We ran PET-OMat-S (machine-learned potential) on the iron cobalt nitride FeCoN<sub>2</sub> in P-4m2, #115 and found that its energy of mixing from CoN and FeN in the F-43m structure is -18.45 meV/atom. When a Cu atom occupying a Mg lattice site (10-fold site) in intermetallic Mg<sub>5</sub>YPt in Cmcm, #63 (1 in every 30 substituted) is calculated with HSE06, the density of states within about 0.4 eV of the Fermi level is 0.394 states/eV per atom. When CsLiTeBr<sub>2</sub>Cl<sub>4</sub> in C2, #5 is calculated with PBEsol, the shear modulus (Hill average) is 4.18 GPa, the Young's modulus (Hill average) is 11.28 GPa, the highest zone-centre vibration of the computed cell is 306.2 cm⁻¹, the energy of mixing from CsLiTeCl6 and CsLiTeBr6 in the P312 structure is -1.842 meV/atom, the Poisson's ratio (Hill average) is 0.350 and the longitudinal speed of sound in a polycrystal is 2.410 km/s. We ran r2SCAN on a neutral Cu antisite on the As site (4-fold site) in calcium copper nickel arsenide Ca<sub>3</sub>Cu<sub>2</sub>Ni<sub>2</sub>As<sub>4</sub> in P-3m1, #164 (supercell of 33 atoms) and found that its density of states within about 0.4 eV of the Fermi level is 0.377 states/eV per atom. We ran PBEsol on a (110)-cut slab of cerium carbide CeC<sub>2</sub> (around 10 angstroms thick, outermost cerium swapped out for strontium) and found that its density of states within about 0.2 eV of the Fermi level is 0.977 states/eV per atom, its spin polarisation near the Fermi level is 34.26 % and its largest spin moment on one atom is 0.279 μB. We ran r2SCAN+rVV10 on the (10-10) surface of Rb2LiCrBr6 in P-3m1 (12.6 Å film) and found that its net moment is 0.30 μB/atom. We ran HISS on a neutral Tl vacancy defect in osmium thallium chloride OsTlCl<sub>6</sub> in R-3m, #166 (supercell of 32 atoms) and found that its calculated widest gap near the Fermi level is 2.193 eV, its net spin moment of the cell is 1 μB and its largest spin moment on one atom is 2.011 μB. We ran HSE06 on a B atom occupying a C lattice site (next to 4 Sn) in GeSiCSn in Pmm2, #25 (1 in every 8 substituted) and found that its density of states within about 0.4 eV of the Fermi level is 0.082 states/eV per atom. We ran PBEsol on an Al atom occupying a Co lattice site (site 3 of 4) in intermetallic Co<sub>4</sub>Ni<sub>3</sub>Cu<sub>3</sub> in P3m1, #156 (doped with 25% aluminum) and found that its density of states within about 0.4 eV of the Fermi level is 1.000 states/eV per atom, its spin polarisation near the Fermi level is -42.13 %, its net spin moment of the cell is 4.626 μB and its largest spin moment on one atom is 1.690 μB. We ran r2SCAN on a 2D sheet of strontium magnesium iodide SrMg<sub>2</sub>I<sub>6</sub> and found that its electron affinity is 2.65 eV. When a (001)-cut slab of intermetallic NbIr (≈10-Å-thick layer) is calculated with rMS-RPBEl, the density of states within about 0.2 eV of the Fermi level is 0.732 states/eV per atom. We ran r2SCAN+SOC on the (010) surface of Sc5MoN6 in C2/m (9.3 Å film) (remark: doubtful: it includes the strain energy of another functional's geometry) and found that its surface energy is 2.69 J/m2.